MoSTe (space group P-3m1), +3% biaxial strain in the (0001) plane, other dimensions held / PBE+D3(BJ) / mean distance to the nearest neighbour: 2.538 Å / shortest distance from S to its first shell of neighbours: 2.447 Å / longest distance from S to its first shell of neighbours: 2.447 Å
monoclinic Se2S (space group C2), (001) plane strained biaxially by -3%, remaining dimensions unchanged / DFT-LDA / calculated band gap: 0.47 eV
ScBiSe2Te, atomically thin sheet / HSE / calculated band gap: 1.24 eV
HfZr3O8 (space group Amm2), -2% biaxial strain in the (001) plane / r²SCAN / lattice constant a: 3.521 Å / lattice constant b: 7.040 Å / lattice constant c: 10.53 Å / density: 7.384 g/cm³ / mean distance to the nearest neighbour: 2.048 Å / shortest distance from Zr to its first shell of neighbours: 2.052 Å